Compound  Symmetry  Case  Method  Remark  Result
CH3 adsorbed on Si-terminated tetragonal WSi2(112)  -  supercell area of 1.24 nm²  rev-vdW-DF2  the surface itself rearranges  φ (coverage 6.4 nm⁻²) 3.95 eV; mean atoms-in-molecules (Bader) net charge per adsorbate at 6.4 per square nanometre -0.66 e; φ (coverage 8.0 nm⁻²) 3.88 eV; mean atoms-in-molecules (Bader) net charge per adsorbate at 8.0 per square nanometre -0.67 e; φ (coverage 9.6 nm⁻²) 3.96 eV; mean atoms-in-molecules (Bader) net charge per adsorbate at 9.6 per square nanometre -0.66 e
iodine adatom layer on (110)-oriented tetragonal-phase MoSi2 with Mo/Si surface termination  -  supercell area of 1.25 nm²  rev-vdW-DF2  -  φ (coverage 5.6 nm⁻²) 5.55 eV; mean atoms-in-molecules (Bader) net charge per adsorbate at 5.6 per square nanometre -0.30 e; φ (coverage 6.4 nm⁻²) 5.14 eV; mean atoms-in-molecules (Bader) net charge per adsorbate at 6.4 per square nanometre -0.30 e; φ (coverage 7.2 nm⁻²) 5.05 eV; mean atoms-in-molecules (Bader) net charge per adsorbate at 7.2 per square nanometre -0.29 e
Br-covered TiN(100) at a coverage of 1.4 Br atoms/nm², starting from the clean surface  -  0.71 nm² supercell  RPBE//r2SCAN+rVV10  -  surface work function 4.20 eV; modification-induced work function change, ΔΦ 1.57 eV
adlayer of MoCp on Mo(321)  -  supercell area of 1.67 nm²  rev-vdW-DF2  at best metastable in rev-vdW-DF2; a forced packing, past saturation  φ (coverage 5.4 nm⁻²) 3.34 eV; mean atoms-in-molecules (Bader) net charge per adsorbate at 5.4 per square nanometre -0.24 e
an adlayer of CO on Co(0001)  -  0.85 nm² cell  rev-vdW-DF2  -  φ (coverage 14.1 nm⁻²) 7.18 eV; mean atoms-in-molecules (Bader) net charge per adsorbate at 14.1 per square nanometre -0.27 e
AlCl-covered Al/Co-terminated CoAl(110)  -  supercell area of 0.91 nm²  rev-vdW-DF2  -  φ (coverage 8.8 nm⁻²) 4.91 eV; mean atoms-in-molecules (Bader) net charge per adsorbate at 8.8 per square nanometre 0.85 e; φ (coverage 9.9 nm⁻²) 4.94 eV; mean atoms-in-molecules (Bader) net charge per adsorbate at 9.9 per square nanometre 0.77 e
CH3C adlayer on the Si-terminated CoSi2(111) surface  -  supercell area of 1.12 nm²  rev-vdW-DF2  -  φ (coverage 0.9 nm⁻²) 4.61 eV; mean atoms-in-molecules (Bader) net charge per adsorbate at 0.9 per square nanometre -0.77 e
pseudomorphic Rh film on W(110)  -  θ = 1 ML  r2SCAN+rVV10  -  surface work function 4.27 eV; shortest distance between the first layer and substrate W atoms 2.59 Å; q_Bader per atom (first layer) -0.43 e; magnitude of the Hirshfeld spin population N↑ − N↓ per atom in the top layer 0.00 μB; surface-layer d-band centre with respect to the Fermi level -1.89 eV
Ru  P63/mmc  free-standing 0.86 nm diameter [10-10] nanowire, 20 atoms per repeat  r2SCAN meta-GGA  this method missed its lab check on elements' work functions; magnetic here, unlike the bulk, perhaps spuriously  Φ 4.27 eV
O-covered Pt(111) at a coverage of 7.5 O atoms/nm², starting from the clean surface  -  0.80 nm² supercell  r2SCAN+rVV10  a rebuilt layer, which a real surface needn't reach; r2SCAN+rVV10's magnetism here may be an artefact; this method missed its lab check on level shifts  surface work function 6.30 eV; modification-induced work function change, ΔΦ 0.51 eV
one Nb atom on free-standing pristine monolayer 1H-NbS2  -  where it lands, in a periodic sheet of 48 atoms  rev-vdW-DF2  -  work function of the atom-bearing side 5.38 eV
NO-covered Al/Sc-terminated Al3Sc(111)  -  supercell area of 1.16 nm²  rev-vdW-DF2  -  φ (coverage 0.9 nm⁻²) 4.76 eV; mean atoms-in-molecules (Bader) net charge per adsorbate at 0.9 per square nanometre -1.98 e; φ (coverage 3.4 nm⁻²) 5.83 eV; mean atoms-in-molecules (Bader) net charge per adsorbate at 3.4 per square nanometre -1.95 e
bare W(110)  -  full inhibitor layer of benzoic acid (bound by PhCOOH → C7H5O2* + ½ H2), 1.48 nm² cell, 2.0 molecules per nm²  r2SCAN+rVV10  -  work function (WF) 4.17 eV
SiH adlayer on the Ru/Si-terminated RuSi(110) surface (CsCl structure)  -  supercell area of 0.97 nm²  rev-vdW-DF2  the surface itself rearranges  φ (coverage 6.2 nm⁻²) 4.65 eV; mean atoms-in-molecules (Bader) net charge per adsorbate at 6.2 per square nanometre 0.26 e; φ (coverage 10.3 nm⁻²) 4.63 eV; mean atoms-in-molecules (Bader) net charge per adsorbate at 10.3 per square nanometre 0.20 e; φ (coverage 12.3 nm⁻²) 4.65 eV; mean atoms-in-molecules (Bader) net charge per adsorbate at 12.3 per square nanometre 0.21 e
Cu  #225  free-standing [111] nanowire (d = 0.48 nm), 10 atoms/cell  RPBE on rescaled r2SCAN geometries  this method missed its lab check on elements' work functions; partly reconstructed from the ideal cut; may not be converged in k-points  Φ 4.15 eV
adlayer of TiCp on Si/Ti-terminated C54-TiSi2(131) (axes a < b < c)  -  supercell area of 1.11 nm²  rev-vdW-DF2  -  φ (coverage 0.9 nm⁻²) 4.02 eV; mean atoms-in-molecules (Bader) net charge per adsorbate at 0.9 per square nanometre 0.59 e; φ (coverage 1.8 nm⁻²) 3.78 eV; mean atoms-in-molecules (Bader) net charge per adsorbate at 1.8 per square nanometre 0.52 e; φ (coverage 2.7 nm⁻²) 3.54 eV; mean atoms-in-molecules (Bader) net charge per adsorbate at 2.7 per square nanometre 0.45 e